Calculated properties

At the DD-RSH-CAM level, Zr on Mo's site in 2H-MoTe2 in P63/mmc shows a r$_{min}$(Zr–Te), charge state q = 0 of 2.81 Å, a distance of the Zr atom from the lattice site, charge 0 of 0.03 Å, a r$_{min}$(Zr–Te), charge state q = -1 of 2.82 Å and a distance of the Zr atom from the lattice site, charge -1 of 0.05 Å.